First-principles data

DFT-HSE06 run on InSnIBr2 in Cm finished: calculated least direct gap = 1.32 eV
DFT-HSE06 run on Rb2NiAs2 in Pnma finished: calculated least direct gap = 2.03 eV
DFT-HSE06 run on NiVO3 in Cmcm finished: calculated least direct gap = 3.79 eV
DFT-HSE06 run on Sc3GaO6 in Pna21 finished: calculated least direct gap = 5.89 eV, density = 4.22 g/cm³
DFT-HSE06 run on LaYO3 in P21/m finished: calculated least direct gap = 5.61 eV
HSE06+D3 run on Tl2ZnS4 in Fd-3m finished: calculated least direct gap = 1.14 eV, density = 6.52 g/cm³
DFT-HSE06 run on KAcTe2 in Fm-3m finished: calculated least direct gap = 1.44 eV
DFT-HSE06 run on CsCdAs in Cmcm finished: calculated least direct gap = 1.46 eV
DFT-HSE06 run on La2SnCl2 in R-3m finished: calculated least direct gap = 0.76 eV
r²SCAN+rVV10 run on KBe2CN3 in Cmcm finished: calculated least direct gap = 1.88 eV
DFT-HSE06 run on Rb2KWO3F3 in Fmm2 finished: calculated least direct gap = 5.05 eV
DFT-HSE06 run on BaHI in P4/nmm finished: calculated least direct gap = 3.58 eV
PBE+U run on Li2MnCrO4 in C2/c finished: calculated least direct gap = 1.60 eV
DFT-HSE06 run on LiFeCl4 in P-42c finished: calculated least direct gap = 3.71 eV
r²SCAN0 run on lithium metaphosphate in Aem2 finished: calculated least direct gap = 9.16 eV, density = 2.44 g/cm³, energy above competing phases = 12 meV/atom; vs lab value: LiPO3 (phase not stated): density 2.461 g/cm³
r²SCANh run on Ra2AcTaO6 in P1 finished: calculated least direct gap = 5.01 eV, density = 8.99 g/cm³, energy above competing phases = 101 meV/atom